First-principles data

As2Ba3Sb2SrZn2 (Pm, No. 6) | PET-OMat-S (machine-learned potential) | ΔH_f -0.87 eV per atom
CdAlPS (R3m) | MACE-MPA-0+D3(BJ) (machine-learned potential) | ΔH_f -0.63 eV per atom
AsBiCs4P2Sr4 (I4mm, No. 107) | LDA+SOC (remark: doubtful: it includes the strain energy of another functional's geometry) | ΔH_f -0.77 eV per atom
ZrGeO4 (zirconium germanate) (I41/a, No. 88) | MS2 (remark: doubtful: it includes the strain energy of another functional's geometry) | ΔH_f -2.65 eV per atom
TaNi5 (C2/m) | r2SCAN+rVV10 | ΔH_f -0.20 eV per atom
Li2SSe2Si (Imm2, No. 44) | r²SCAN | ΔH_f -1.02 eV per atom
Ge2SSe2Te (P3m1) | BEEF-vdW (remark: doubtful: it relaxed to a cell whose proportions differ from the given one's by over 8%) | ΔH_f -0.05 eV per atom
BaMg2O3 (P-3m1, No. 164) | r²SCAN | ΔH_f -2.63 eV per atom
Co2IrSi3 (P4/mmm, No. 123) | r2SCAN-L | ΔH_f -0.21 eV per atom
ZrCr2SiC4 (P3m1) | PBEsol | ΔH_f 0.23 eV per atom
C2H3AgClN (P21/m) | rVV10 | ΔH_f -0.12 eV per atom
TlIn3H4Se4 (P1) | HSE06+D3(BJ) | ΔH_f -0.30 eV per atom
LaMo2NSi2 (I4/mmm, No. 139) | HSE06 | ΔH_f -0.63 eV per atom
MgPbSe2 (P-3m1, No. 164) | r²SCAN | ΔH_f -0.99 eV per atom
AgAlIrZr (F-43m, No. 216) | r²SCAN | ΔH_f -0.57 eV per atom
GaGeKS3Se (P1, No. 1) | r²SCAN | ΔH_f -0.85 eV per atom
W3GeSi2 (P4/mmm) | LDA (remark: doubtful: it includes the strain energy of another functional's geometry) | ΔH_f 0.16 eV per atom
GeHgRb2Se4 (I-42m, No. 121) | r2SCAN+D3(BJ)-ATM | ΔH_f -0.85 eV per atom
AuBaGa3 (I4mm, No. 107) | PBEsol | ΔH_f -0.56 eV per atom
Ag2Au4La (I4/mmm, No. 139) | r²SCAN | ΔH_f -0.48 eV per atom
Pd2AuCu (P4/mmm) | r²SCAN | ΔH_f -0.11 eV per atom
Ba3BeN2O (P4/mmm, No. 123) | AM05 (remark: doubtful: it includes the strain energy of another functional's geometry) | ΔH_f -1.16 eV per atom
FePt5 (Cmmm, No. 65) | SOGGA | ΔH_f -0.14 eV per atom
Ge4Pd3PtTi4 (P-43m, No. 215) | PET-OMat-S (machine-learned potential) | ΔH_f -0.68 eV per atom
TiSiO4 (P63mc) | r2SCAN+rVV10 (remark: doubtful: it includes the strain energy of another functional's geometry) | ΔH_f -3.10 eV per atom
Sc2YN3 (P-3m1) | r2SCAN+rVV10 (remark: doubtful: it includes the strain energy of another functional's geometry) | ΔH_f -2.18 eV per atom
Co2InMn (Fm-3m, No. 225) | RPA@PBEsol (remark: doubtful: it includes the strain energy of another functional's geometry) | ΔH_f 0.02 eV per atom
NaNb3O8 (C2/c) | MACE-MPA-0+D3(BJ) (machine-learned potential) | ΔH_f -2.70 eV per atom
AlCsF6Zn (P312, No. 149) | SevenNet-l3i5 (machine-learned potential) | ΔH_f -3.07 eV per atom
Cu2GaIn (P4/mmm, No. 123) | optPBE-vdW | ΔH_f 0.09 eV per atom
ZnTa2O6 (zinc tantalate) (C2/m, No. 12) | RPA@r2SCAN | ΔH_f -2.68 eV per atom
O4PbSr3 (Amm2, No. 38) | HSE06 (remark: doubtful: it includes the strain energy of another functional's geometry) | ΔH_f -2.31 eV per atom